DFT results

We ran r2SCAN on ScPtZn [Cmcm] and found that its bulk modulus is 133 GPa. We ran r2SCAN on CaMg2Pt [Cmcm] and found that its bulk modulus is 53 GPa.